Calculated properties

compound  space group  method  lowest optical phonon frequency at Γ (imaginary shown as negative) [cm⁻¹]  ⟨ε$_∞$⟩  mean long-wavelength refractive index  signed birefringence (n$_ε$ − n$_ω$)
Ca$_3$AsCl$_3$  Pm$\bar{3}$m, no. 221  DFT (PBEsol)  70.53  4.710  2.170  0.000